First-principles data

formula; symmetry; theory; result
Mg2In2Te5; P-3m1; r2SCAN+rVV10; "electric field gradient V_zz at Mg 0.23 ×10²¹ V/m²; (V_xx − V_yy)/V_zz at the Mg site 0.00; magnitude of C_Q(Mg) 1.08 MHz; highest-frequency Mg NQR line 0.325 MHz; electric field gradient V_zz at In -8.96 ×10²¹ V/m²; (V_xx − V_yy)/V_zz at the In site 0.00"
K4Ge9O20; I4_1/a; DFT-r2SCAN; "electric field gradient V_zz at K -2.82 ×10²¹ V/m²; (V_xx − V_yy)/V_zz at the K site 0.08; magnitude of C_Q(K) 4.11 MHz; highest-frequency K NQR line 2.06 MHz"
Cs2KAt3; P-3m1; r2SCAN+rVV10; "electric field gradient V_zz at Cs -1.75 ×10²¹ V/m²; (V_xx − V_yy)/V_zz at the Cs site 0.00; magnitude of C_Q(Cs) 0.145 MHz; highest-frequency Cs NQR line 0.031 MHz; electric field gradient V_zz at K 0.46 ×10²¹ V/m²; (V_xx − V_yy)/V_zz at the K site 0.00"
TlNBr; P21/c; r2SCAN+rVV10; "electric field gradient V_zz at Tl -1.98 ×10²¹ V/m²; (V_xx − V_yy)/V_zz at the Tl site 0.83; electric field gradient V_zz at N -11.4 ×10²¹ V/m²; (V_xx − V_yy)/V_zz at the N site 0.03; magnitude of C_Q(N) 5.62 MHz; highest-frequency N NQR line 4.25 MHz"
Ga4Al2Sn; P-1; DFT-r2SCAN; "electric field gradient V_zz at Al -1.49 ×10²¹ V/m²; (V_xx − V_yy)/V_zz at the Al site 0.26; magnitude of C_Q(Al) 5.27 MHz; highest-frequency Al NQR line 1.56 MHz; electric field gradient V_zz at Sn 10.2 ×10²¹ V/m²; (V_xx − V_yy)/V_zz at the Sn site 0.54"
Na3Ca4(PO4)3(TeO3); P63; DFT-r2SCAN; "electric field gradient V_zz at Te -46.7 ×10²¹ V/m²; (V_xx − V_yy)/V_zz at the Te site 0.00"
PdPt6Sb; P4/mmm; DFT-r2SCAN; "electric field gradient V_zz at Pd -4.33 ×10²¹ V/m²; (V_xx − V_yy)/V_zz at the Pd site 0.00; magnitude of C_Q(Pd) 69.0 MHz; highest-frequency Pd NQR line 20.7 MHz; electric field gradient V_zz at Sb -2.71 ×10²¹ V/m²; (V_xx − V_yy)/V_zz at the Sb site 0.00"
Bi2Sn3Se6; R-3m; r2SCAN+rVV10; "electric field gradient V_zz at Bi -1.39 ×10²¹ V/m²; (V_xx − V_yy)/V_zz at the Bi site 0.00; magnitude of C_Q(Bi) 14.2 MHz; highest-frequency Bi NQR line 2.37 MHz"
La2SiO4(CO3); P-1; DFT-r2SCAN; "electric field gradient V_zz at Si 1.58 ×10²¹ V/m²; (V_xx − V_yy)/V_zz at the Si site 0.87; electric field gradient V_zz at C 3.05 ×10²¹ V/m²; (V_xx − V_yy)/V_zz at the C site 0.10"
Mg6Rh2Ag; P4_2/mnm; DFT-r2SCAN; "electric field gradient V_zz at Rh -0.52 ×10²¹ V/m²; (V_xx − V_yy)/V_zz at the Rh site 0.59; electric field gradient V_zz at Ag 5.82 ×10²¹ V/m²; (V_xx − V_yy)/V_zz at the Ag site 0.17"
K2PuBr2Cl4; C2/m; r2SCAN+U; "electric field gradient V_zz at K -0.36 ×10²¹ V/m²; (V_xx − V_yy)/V_zz at the K site 0.92; magnitude of C_Q(K) 0.530 MHz; highest-frequency K NQR line 0.300 MHz; electric field gradient V_zz at Br 10.7 ×10²¹ V/m²; (V_xx − V_yy)/V_zz at the Br site 0.01"
La2Ni2O5; C2/c; r2SCAN+U; "electric field gradient V_zz at La 19.4 ×10²¹ V/m²; (V_xx − V_yy)/V_zz at the La site 0.12; magnitude of C_Q(La) 96.6 MHz; highest-frequency La NQR line 20.7 MHz"